Calculations on AlGaInAs3 (P3m1) (lattice parameters set to InGaAlSb3 values) with MACE-MPA-0 (machine-learned potential) yield a B_0 of 19 GPa.